Calculated properties

r²SCAN gives In₃GaSb₃N (space group Pm) (remark: doubtful: it includes the strain energy of another functional's geometry) a ΔE_mix vs. Pm In₃GaN₄ and Pm In₃GaSb₄ of 183.7 meV per atom.